DFT results

a-InGaZnO4 cooled at a rate of 3 × 10¹² K/s, Zn atom (bonded to 4 O at 1.88 to 2.02 Å), non-defective cell, melt-quench realization 4
functional: r²SCAN
remark: such values missed their lab check; a learned potential made the glass
⁶⁷Zn quadrupole coupling C_Q (eQV_zz/h): -19.4 MHz
asymmetry parameter η of the electric field gradient tensor: 0.55